Calculated properties

crystal	symmetry	case	theory	result
B1 LiH	-	[110] axis strained by +3%, remaining dimensions unchanged	DFT-PBE	strain energy per atom 1.682 meV atom⁻¹; uniaxial stress (tension positive) 2.667 GPa
In2AlSbAs2	I-4m2, tetragonal	-1% biaxial strain parallel to (001)	DFT-PBE	unit cell dimension a 4.328 Å; c lattice constant 18.70 Å; ρ 5.007 g/cm³; ⟨d_NN⟩ 2.626 Å; distance from arsenic to the closest atom in its first coordination shell 2.532 Å; d_max from As to its first coordination shell 2.680 Å
TiRu3Al6	Amm2, orthorhombic	+1% biaxial strain parallel to (010)	PET-MAD-S 1.6 (machine-learned potential)	strain energy per atom 2.760 meV atom⁻¹; average in-plane stress (σ_xx + σ_yy)/2 (tensile > 0) 3.050 GPa
YGa2Al3N6	P3m1, trigonal	+3% biaxial strain parallel to (11-20)	HSE06@PBE	computed bandgap energy 2.82 eV